We ran HSE06 on r²SCAN geometries on an O atom (of a hydroxyl; neighbours Zn at 1.94 Å (which has 4 O), In at 2.15 Å (5 O), In at 2.30 Å (5 O); H at 1.016 Å; 1.02 Å from the defect) at interstitial H (charge +1; as a hydroxyl; nearest metals In at 2.5 Å, Ga at 2.5 Å, Zn at 2.5 Å, In at 2.5 Å and In at 3.0 Å) in amorphous InGaZnO4 (remark: such values missed their lab check; a learned potential made the glass; the sign means little, as η is near 1) and found that its oxygen-17 quadrupolar coupling C_Q is 3.76 MHz and its quadrupolar asymmetry parameter η<sub>Q</sub> is 0.94.